DFT results

BaMg$_2$S$_3$ (Immm, #71) | HLE16 | reciprocal of the direction-averaged inverse hole effective mass: 0.695 m_0
HgMoO$_4$ (C2/c, #15), +2.4% uniaxial strain along [100] | DFT-r2SCAN | strain energy per atom: 3.657 meV/atom | σ (uniaxial, tension positive): 3.663 GPa
Ga$_3$AsSb$_2$ (P3m1, #156), at 4 GPa | optB86b-vdW | calculated band-gap energy: 0.00 eV
ordered KBa$_{0.5}$Sr$_{0.5}$I$_3$ (R3, #146), -0.5% biaxial strain in the (0001) plane | PET-MAD-S 1.6 (machine-learned potential) | V/N: 50.0 Å3/atom
YSc$_4$AlN$_6$ (P-3m1, #164) | DFT-r2SCAN | reciprocal of the direction-averaged inverse hole effective mass: 0.412 m_0 | isotropic shear modulus μ (Hill approximation): 144.5 GPa | Young's modulus (Voigt–Reuss–Hill average): 352.1 GPa | C$_{11}$: 402.5 GPa | C$_{12}$: 123.6 GPa
K$_2$TlAsCl$_6$ (R3, #146), +0.8% biaxial strain in the (11-20) plane | DD-RSH-CAM (remark: doubtful: the cells may differ in a second way, such as a distortion that only some of them made, so their differences needn't come from the stated change) | calculated band-gap energy: 4.25 eV
Hf$_3$TiCN$_3$ (P4mm, #99) | PET-OMAD-S (machine-learned potential) | C$_{44}$: 131.0 GPa | Poisson's ratio ν$_H$ in the Hill approximation: 0.229 | aggregate compressional wave velocity V$_P$: 6.281 km/s | transverse elastic wave velocity in the polycrystal: 3.726 km/s | θ$_D$ from elastic constants: 549.9 K
Au$_2$Cd (Immm, #71) | DFT-r2SCAN | bulk elastic modulus: 120 GPa
KGeAs (R3m) | DFT-PBEsol | θ$_D$ from elastic constants: 268.8 K
ordered Ga$_{0.2}$Al$_{0.8}$P (I-4, #82) | GFN1-xTB (tight binding) | lowest zone-center optical phonon frequency (negative if imaginary): 117.0 cm⁻¹
Y$_6$Zn$_3$AlGa$_2$ (Immm, #71), +2.4% uniaxial strain along [001] | r2SCAN+D3(BJ)-ATM | DOS within ~0.4 eV of E$_F$: 0.564 states/eV per atom | strain energy per atom: 4.532 meV/atom | σ (uniaxial, tension positive): 2.707 GPa
CBiO$_3$ (R-3m, #166) | optPBE-vdW | V/N: 14.2 Å3/atom